First-principles data

r2SCAN gives the (101) GaIr2O6 surface in P4_2/mnm, no. 136 a work function of 6.06 eV.
BEEF-vdW predicts that K3BiO3 in I-43m has a volume of 23.5 Å³ per atom.
r2SCAN predicts that SmMgGe in P4/nmm, no. 129 has a density of 5.96 g/cm³, an energy above competing phases of 62 meV/atom and a states at Fermi level of 0.39 per eV per atom.
r2SCAN gives Ta8C5 in P6_3mc, no. 186 a bulk modulus of 274 GPa.
r2SCAN gives Ca3N2 in C2/m, no. 12 a density of 2.67 g/cm³, an energy above competing phases of 59 meV/atom and a cohesive energy of 4.06 eV/atom. When Ca3N2 (Ia-3) is measured, the density is 2.62 g/cm³.
r2SCAN+rVV10 predicts that KSi25P5 in Imm2, no. 44 has a calculated band gap of 0.28 eV.
r2SCAN+rVV10 gives GaCl2 in Pnna, no. 52 a bulk modulus of 17 GPa.
r2SCAN gives OsSiAsP in Pnma, no. 62 a formation energy of -0.33 eV per atom.
r2SCAN predicts that the (01-12) surface of Sc2HfTaRu4 in R-3m has a work function of 3.43 eV.
r2SCAN predicts that the (100) surface of WNiPt in Ama2 (no spin) has a surface energy of 2.28 J/m².
r2SCAN predicts that Pt2Ga2Al in P-3m1, no. 164 has a formation energy of -0.79 eV per atom.
r2SCAN+rVV10 predicts that Pb2InTe2I in Cmcm (orbitals: I In Pb Te) has a share of Pb p at the top of a free layer's filled states of 11 %, a share of Te s at the top of a free layer's filled states of 3 %, a share of Te p at the top of a free layer's filled states of 53 %, a share of I s at the bottom of a free layer's empty states of 5 %, a share of I p at the bottom of a free layer's empty states of 0.00 % and a share of In s at the bottom of a free layer's empty states of 0.00 %.